{"compound": "the gas-phase reaction SnMe2(OH)2 → SnMe2(OH) + OH", "method": "a collision-limit estimate on ωB97M-V//PBE0-D3(BJ)", "remark": "not checked against measurements", "log10 of an upper bound on the high-pressure rate constant in s⁻¹ (200 °C)": -25.5, "log10 of an upper bound on the high-pressure rate constant in s⁻¹ (300 °C)": -17.9, "log10 of an upper bound on the high-pressure rate constant in s⁻¹ (400 °C)": -12.6}
{"compound": "the gas-phase reaction AlMe2(hfac) → AlMe2 + hfac", "system": "hfac: hexafluoroacetylacetonato", "method": "a collision-limit estimate on ωB97M(2)//PBE0-D3(BJ)", "remark": "not checked against measurements", "log10 of an upper bound on the high-pressure rate constant in s⁻¹ (200 °C)": -43.5, "log10 of an upper bound on the high-pressure rate constant in s⁻¹ (300 °C)": -32.2, "log10 of an upper bound on the high-pressure rate constant in s⁻¹ (400 °C)": -24.3}
{"compound": "gas-phase reaction SbCl3(NHMe2) → SbCl3 + HNMe2", "method": "a collision-limit estimate on ωB97M(2)//PBE0-D3(BJ)", "remark": "not checked against measurements", "log10 of an upper bound on the high-pressure rate constant in s⁻¹ (200 °C)": 11.7, "log10 of an upper bound on the high-pressure rate constant in s⁻¹ (300 °C)": 12.9}
{"compound": "gas-phase reaction VCl3(OiPr) → VCl3 + OiPr", "method": "a collision-limit estimate on ωB97M-V//PBE0-D3(BJ)", "remark": "not checked against measurements; unsure, as CCSD(T) disagrees", "log10 of an upper bound on the high-pressure rate constant in s⁻¹ (200 °C)": -14.6, "log10 of an upper bound on the high-pressure rate constant in s⁻¹ (300 °C)": -8.6, "log10 of an upper bound on the high-pressure rate constant in s⁻¹ (400 °C)": -4.5}